DFT results

Hf4Ni3Co [Pmmm]
functional: PBEsol+DMFT
max. long-lived d moment (PM state): 0.279 μB
highest instantaneous on-site magnetic moment of the d electrons: 1.451 μB
quasiparticle mass enhancement 1/Z: 1.219

In2Ta [P6_222]
functional: r²SCAN
ρ_calc: 10.91 g/cm^3
average nearest-neighbor distance ⟨dNN⟩: 2.888 Å
lattice parameter a: 5.427 Å
c: 7.348 Å
mean distance between the indium site and the 10 closest atoms: 3.048 Å